DFT results

Q: What does PET-OMat-S (machine-learned potential) give for α-quartz SiO2 in P3121 (-1% biaxial strain in the (0001) plane)?
A: The E(ε) − E(0) is 0.793 meV per atom and the direction-averaged in-plane stress σ_ip (positive for tension) is -0.987 GPa.